Ca₂Ir₃O₈ in R-3m
functional: r2SCAN
magnetic moment: 0.08 μB/atom

RbNdTeSe in R3m
functional: r2SCAN+rVV10
formation energy: -1.84 eV/atom

Na₄LiCe₃O₈ in R-3m
functional: HSE06
calculated band gap: 0.29 eV

Y₄GaAlO in Cmcm
functional: r2SCAN
quadrupole coupling size (Al): 2.61 MHz
highest NQR line (Al): 0.775 MHz
field gradient Vzz (O): 4.36 ×10²¹ V/m²
field gradient's asymmetry (O): 0.01
quadrupole coupling size (O): 2.70 MHz
highest NQR line (O): 0.809 MHz

RbPdCr₂O₈ in P-3
functional: r2SCAN
quadrupole coupling size (Cr): 3.40 MHz
highest NQR line (Cr): 1.72 MHz

Hf₃TcRu₂ in P4/mmm
functional: r2SCAN
plasma frequency: 5.31 eV
rms Fermi velocity: 7.65 ×10⁵ m/s
resistivity times mean free path: 14.0 ×10⁻¹⁶ Ω m²
lowest plasma frequency: 4.96 eV
highest plasma frequency: 5.47 eV
resistivity times mean free path along best axis: 12.8 ×10⁻¹⁶ Ω m²

Na2TlIrF8 in Cmmm
functional: r2SCAN shifted to the HSE06 gap
refractive index at 589 nm (along a): 1.62
refractive index at 589 nm (along b): 1.61
refractive index at 589 nm (along c): 2.77

ZrNb₇ in R-3m
functional: r2SCAN
wavelength (dip in reflectance): 560 nm
reflectance (dip in reflectance): 51 %

Sc₂MgPt₄Ga in R-3m
functional: r2SCAN
reflectance (450 nm): 32 %
reflectance (550 nm): 51 %
reflectance (633 nm): 76 %
reflectance (650 nm): 78 %

Ti4Co3Rh in R-3m
functional: r2SCAN
mean Bader basin volume (Ti): 9.8 Å³
mean Bader basin volume (Co): 16.5 Å³
mean Bader basin volume (Rh): 21.3 Å³

Sc₅In₆ in Immm
functional: r2SCAN
volume: 23.4 Å³/atom

MgGeSe₃ in P2₁/m
functional: r2SCAN+rVV10
gap slope with pressure: 12.1 meV/GPa
calculated gap slope with log volume: -0.21 eV
calculated least direct gap slope with log volume: -0.21 eV
hydrostatic bulk modulus: 17.2 GPa

PbHgO in P4/nmm
functional: r2SCAN+rVV10
electrons per atom (filled shells, Pb 6s): 1.7
band centre from the Fermi level (filled shells, Pb 6s): -6.74 eV
electrons per atom (filled shells, Pb 6p): 1.4
band centre from the Fermi level (filled shells, Pb 6p): -3.46 eV
electrons per atom (filled shells, Hg 5d): 10
band centre from the Fermi level (filled shells, Hg 5d): -6.74 eV

Ba2SrTaO6 in C2/m
functional: r2SCAN
mean Bader basin volume (Ba): 24.2 Å³
mean Bader basin volume (Sr): 15.8 Å³
mean Bader basin volume (Ta): 8.9 Å³
mean Bader basin volume (O): 15.2 Å³

Hf2ZnAl3 in R-3m
functional: r2SCAN
states at Fermi level with spin-orbit coupling: 0.34 per eV per atom
cohesive energy with spin-orbit coupling: 4.55 eV/atom

CaCu₄Al₂ in I4/mmm
functional: r2SCAN
absorption of a small sphere in water (400 to 700 nm): 18 μm²/μm³
absorption of a small sphere in water (700 to 1350 nm): 4.5 μm²/μm³